Simulation summary

Task: estimate the LAK result for Ca$_{2}$Ag$_{3}$Ga$_{3}$ (Pm) (remark: doubtful: it includes the strain energy of another functional's geometry).
Answer: formation energy per atom -0.22 eV atom⁻¹

Q: What does DFT (PBEsol) give for MgPbSSe (P3m1) (keeping the MgCdSSe lattice) (remark: doubtful)?
A: The ⟨ε$_{∞}$⟩ is 7.369.

Task: estimate the rev-vdW-DF2 result for Fe3CoTe4 (P-4m2) (+1.5% biaxial strain in the (001) plane).
Answer: magnetic moment per atom 0.57 μ_B/atom

Q: What does DFT (PBEsol) give for α-quartz silicon dioxide (+2.4% biaxial strain parallel to (0001))?
A: The electron effective mass is 0.51 m_0.
When SiO2 (amorphous) is measured, the electron mass is 0.5 m_e (film, tunnelling effective mass, thermally grown thin oxide, Fowler-Nordheim tunnelling).